First-principles data

C40 vanadium disilicide
functional: LDA
calculated Eg: 0.00 eV
expt.: band gap = 0 eV (a metal, no gap)

1T-platinum ditelluride, neutral tellurium on the platinum site, periodic cell with 27 atoms
functional: PBE
electronic density of states near the Fermi level (within about 0.4 eV): 0.405 states/eV per atom